Computed values

| Compound | Symmetry | Functional | Result |
|---|---|---|---|
| monoclinic calcium manganese iodide (CaMnI₄) | #12 | HSE06 | theoretical least direct gap 3.75 eV; theoretical band gap with spin-orbit coupling 3.60 eV |
| orthorhombic radium nickel oxide (RaNiO₂) | #63 | r2SCAN+U | distance to the next valence band 0.19 eV |
| Sc2MgCrC | P4/mmm | r2SCAN | plasma frequency 2.29 eV; rms Fermi velocity 3.41 ×10⁵ m/s; resistivity times mean free path 33.6 ×10⁻¹⁶ Ω m²; lowest plasma frequency 2.25 eV; highest plasma frequency 2.38 eV; resistivity times mean free path along best axis 30.8 ×10⁻¹⁶ Ω m² |
| Po2Se3S | C2/m | r2SCAN+rVV10 | formation energy -0.1 eV/atom |
| C20H30MnN16O4S2 | P-1 | r2SCAN+rVV10 | volume 10 Å³/atom |
| hexagonal intermetallic In₂Bi | #194 | r2SCAN+rVV10 | states at the Fermi level per eV per atom of its element (In 5s) 0.12; states at the Fermi level per eV per atom of its element (In 5p) 0.30; states at the Fermi level per eV per atom of its element (Bi 6s) 0.049; states at the Fermi level per eV per atom of its element (Bi 6p) 0.34 |
| monoclinic intermetallic Ag₂Au₃Zn₄ | #12 | r2SCAN | absorption of a small sphere in water (400 to 700 nm) 23 μm²/μm³; absorption of a small sphere in water (700 to 1350 nm) 0.89 μm²/μm³ |
| Rh2MoO6 | P-31m | r2SCAN | formation energy -1.4 eV/atom |
| K2CdSiO4 | Pca21 | r2SCAN | electrons per atom (filled shells, O 2p) 5.3; band centre from the valence band top (filled shells, O 2p) -1.81 eV |
| monoclinic Eu₂SiSe₄ | #11 | r2SCAN+rVV10 shifted to the HSE06 gap | theoretical onset above band gap 0.12 eV; onset of direct absorption at 10 per μm 2.75 eV; direct absorption at 589 nm 4.1 per μm; efficiency of an ideal solar cell 0.5 μm thick by direct absorption 22.1 % |
| monoclinic C₁₄H₁₂F₂N₄O₄ | #9 | r2SCAN+rVV10 | formation energy -0.4 eV/atom |
| Zr2Fe2In | Cmmm | r2SCAN | log moment slope with log volume 1.35; hydrostatic bulk modulus 106 GPa |